Q: What does HISS give for an O vacancy near the SiO2/Si0.75Ge0.25(001) interface, with Si0.75Ge0.25 strained to Si (d = 3.0 Å from interface 2 into a-SiO2, local coordination 2 × Si) (remark: one site in one model; shallow levels aren't counted)?
A: The equilibrium defect charge state across the full band gap of Si0.75Ge0.25 is 0.00 e.

Task: estimate the r2SCAN result for a Si dangling bond (backed by two Ge and one Si) with As in place of the Si near the interface of HfO2/SiO2 on Si0.75Ge0.25(001) strained to Si (0.6 Å into Si0.75Ge0.25 from interface 4, bottom Si0.75Ge0.25 (001) face / SiO2) (remark: one site in one model; shallow levels aren't counted).
Answer: equilibrium defect charge state across the full band gap of Si0.75Ge0.25 0.00 e